First-principles data

alpha-Al₂O₃, Al-site Ru (Ru_Al), overall spin moment 3 μB when the defect charge is +2, 2 μB when it is +1 by DFT-r2SCAN → mass-weighted displacement ΔQ between the charge states (+2/+1) 0.88 amu^½ Å, largest displacement of an atom between the charge states (+2/+1) 0.08 Å
diamond-cubic Ge, Ti interstitial (Tiᵢ), overall spin moment 2 μB when the defect charge is +2, 3 μB when it is +1 by DD-r²SCAN → mass-weighted displacement ΔQ between the charge states (+2/+1) 1.51 amu^½ Å, largest displacement of an atom between the charge states (+2/+1) 0.08 Å
c-Si, Sc interstitial (Scᵢ), overall spin moment 1 μB when the defect charge is +2, 2 μB when it is +1 by DFT-HSE06 (remark: the spin is unsure) → mass-weighted displacement ΔQ between the charge states (+2/+1) 0.86 amu^½ Å, largest displacement of an atom between the charge states (+2/+1) 0.06 Å
α-GaN, Ir interstitial (Irᵢ), overall spin moment 0 μB when the defect charge is +1, 1 μB when it is 0 by DFT-r2SCAN → mass-weighted displacement ΔQ between the charge states (+1/0) 8.87 amu^½ Å, largest displacement of an atom between the charge states (+1/0) 0.52 Å